{"compound": "WMoRuCo5", "space_group": "P1", "method": "HSE06", "density of states N(E) averaged over approximately E_F ± 0.4 eV [states/eV per atom]": 0.484}